CsCl-type MnV; PBEsol; D(E) averaged from about 0.2 eV below to about 0.2 eV above E$_{F}$ 0.360 states/eV per atom; average Fermi velocity 5.082 10⁵ m/s